{"compound": "K3Ta3O6(BO3)2", "space_group": "P-62m", "method": "HSE06, on the structure from r²SCAN, of the electrons alone, at long wavelengths", "birefringence in HSE06": 0.045, "refractive index in HSE06": 1.908}
{"compound": "AgC2O2", "space_group": "C2/m", "method": "HSE06, on the structure from r²SCAN, of the electrons alone, at long wavelengths", "birefringence in HSE06": 0.668, "refractive index in HSE06": 1.952}
{"compound": "LiC2O2", "space_group": "C2/m", "method": "HSE06, on the structure from r²SCAN, of the electrons alone, at long wavelengths", "birefringence in HSE06": 0.314, "refractive index in HSE06": 1.653}
{"compound": "AgSCN", "space_group": "R3m", "method": "HSE06, on the structure from r²SCAN, of the electrons alone, at long wavelengths", "birefringence in HSE06": 0.256, "refractive index in HSE06": 1.778}
{"compound": "NaSbF4 (sodium tetrafluoroantimonate)", "space_group": "P2/c", "method": "HSE06, on the structure from r²SCAN, of the electrons alone, at long wavelengths", "birefringence in HSE06": 0.061, "refractive index in HSE06": 1.439}
{"compound": "CsC2O2", "space_group": "C2/m", "method": "HSE06, on the structure from r²SCAN, of the electrons alone, at long wavelengths", "birefringence in HSE06": 0.281, "refractive index in HSE06": 1.617}
{"compound": "TlC2O2", "space_group": "C2/m", "method": "HSE06, on the structure from r²SCAN, of the electrons alone, at long wavelengths", "birefringence in HSE06": 0.481, "refractive index in HSE06": 1.926}
{"compound": "cubic lithium zinc antimonide", "method": "HSE06, on the structure from r²SCAN+rVV10, of the electrons alone, at long wavelengths", "birefringence in HSE06": 0.000, "refractive index in HSE06": 3.402}